{"compound": "diffusion of the interstitial O along the Σ3 (111)[1-10] symmetric tilt grain boundary in CsCl-type RhAl", "method": "RPBE", "remark": "not checked against measurements", "segregation energy from the same defect in bulk RhAl (negative if bound) [eV]": -1.14}
{"compound": "a-InGaZnO4 cooled at a rate of 3 × 10¹² K/s", "system": "Ga atom (bonded to 5 O at 1.84 to 2.12 Å), defect-free, melt-quenched sample 1", "method": "r2SCAN with semicore states", "remark": "such values missed their lab check; a learned potential made the glass", "quadrupole coupling C_Q of ⁷¹Ga [MHz]": -14.4}
{"compound": "Si-N bond breaking by aqueous NH4⁺/HF2⁻ etchant in the Si nitride model cluster Si(NH2)2(OH)-NHSiH3", "system": "3 additional explicit water molecules, 1 M preassociated etchant, associative pathway", "method": "PBE0-D3(BJ)/SMD//B3LYP-D4", "remark": "this method missed its lab check", "Gibbs energy of the product complex relative to the separated reactants (25 °C) [kJ/mol]": -50.8}
{"compound": "amorphous phase of In-Ga-Zn-O with 10:1:1 cation stoichiometry", "system": "O atom (bonded to 4 In; 3.26 Å from the defect) at an O vacancy (charge +2; the missing O was bonded to 2 In, 1 Ga and 1 Zn; nearest metals Zn at 1.9 Å, In at 2.3 Å, In at 2.5 Å, Ga at 2.5 Å and Ga at 3.6 Å)", "method": "r²SCAN", "remark": "such values missed their lab check; a learned potential made the glass", "quadrupole coupling C_Q of ¹⁷O [MHz]": -3.22, "field-gradient asymmetry η": 0.35}
{"compound": "clean Mo(110)", "system": "reaction Mo(NtBu)2(NMe2)2 → Mo(NtBu)(NMe2)2* + NtBu* (Mo(NtBu)2(NMe2)2 = bis(tert-butylimido)bis(dimethylamido)molybdenum) at a full inhibitor layer of acetic acid (bound by AcOH → C2H3O* + O* + ½ H2; 3.9 per nm²), less one molecule per cell,, 1.54 nm² supercell", "method": "optB88-vdW//r2SCAN+rVV10", "remark": "not checked against measurements; the inhibitors move aside, over an unknown barrier", "reaction energy (from the separated reactants to the adsorbed products) [eV]": -1.47}
{"compound": "gas-phase dissociative ionization e⁻ + GaCl(NEt2) → Ga(NEt2)⁺ + Cl + 2 e⁻", "method": "ωB97M-V//ωB97X-D3(BJ)", "remark": "not checked against measurements", "thermochemical threshold energy at 0 K [eV]": 9.63}
{"compound": "4H-SiC", "space_group": "P63mc", "system": "Hf on C's site, 4H polytype, hexagonal (h) C site, charge +2, Hf relaxed off the site, like an interstitial beside a vacancy", "method": "r²SCAN", "distance from Hf to C (the 3rd to 4th nearest C among the neighbors of Hf and of its starting site) [Å]": 2.46, "stretching force constant between Hf and C (the 3rd to 4th nearest C among the neighbors of Hf and of its starting site) [eV/Å²]": 2.9, "distance from Hf to Si (the 4th nearest Si among the neighbors of Hf and of its starting site) [Å]": 3.15, "stretching force constant between Hf and Si (the 4th nearest Si among the neighbors of Hf and of its starting site) [eV/Å²]": -0.3}
{"compound": "amorphous SiO2 with 4.1 F per nm²", "system": "etch step (*O)SiF3 + HF(g) → *OH + SiF4(g) (HF breaking the last Si-O back bond; once the site has reacted with 1 HF), at the Si that starts bonded to F at 1.56, F at 1.57, F at 1.57 and O at 1.61 Å, whose 1.61 Å bond breaks, 1.45 nm² cell", "method": "transition-state theory on HSE06-D3(BJ)//r2SCAN+rVV10", "remark": "r2SCAN+rVV10 missed its lab check on barriers; one patch of a glass that a learned potential made; one site of one small amorphous model; the surface is metastable, as it has a lower form", "log10 of the rate of crossing the barrier in s⁻¹ (from the gas at 1 Torr, per free site, 25 °C)": -12.1, "log10 of the rate of crossing the barrier in s⁻¹ (from the gas at 1 Torr, per free site, 250 °C)": -5.9, "log10 of the rate of crossing the barrier in s⁻¹ (from the gas at 1 Torr, per free site, 600 °C)": -2.5, "log10 of the rate constant of crossing the barrier in s⁻¹ (from the adsorbed state, 25 °C)": -5.7, "log10 of the rate constant of crossing the barrier in s⁻¹ (from the adsorbed state, 250 °C)": 1.6}